Simulation summary

According to r²SCAN, a Sn-for-vanadium substitution (Sn_V) in palmierite-type strontium orthovanadate (25% Sn doping) (remark: doubtful: the cell's symmetry or starting geometry may have kept it from a lower structure) has a calculated energy gap between occupied and unoccupied states of 0.000 eV.
According to SOGGA, VCrRu10 (P1) has an atomic volume of 13 Å³ per atom.
At the AM05 level, a neutral Sc vacancy defect (Vac_Sc) in As2 Sc1 Ti3 (I4mm) (30-atom host supercell) shows a DOS near EF (about ±0.4 eV) of 0.940 states/eV per atom.
At the vdW-DF2 level, the (001) surface of AuSn2 (C2/c) (8.6 Å film) (remark: doubtful: it includes the strain energy of another functional's geometry) shows a surface energy per unit area of 0.1 J/m².